Computed values

At the PBE+D3(BJ) level, TiSnSe$_4$ (P3m1, No. 156) (external pressure of 1.5 GPa) shows a volume of 22.4 Å³/atom. According to DFT (PBEsol), RbSn$_2$PCl$_6$ (P4/mmm, No. 123) has a density of states N(E) averaged over approximately E$_F$ ± 0.2 eV of 1.391 states/eV per atom.